Crystal & Space group & Theory & Energy per atom referenced to the Cmc21-ordered phase with 56% unlike pairs [meV atom⁻¹] \\
\hline
MgZn2O3 & No. 8 & PBEsol & 1.435 \\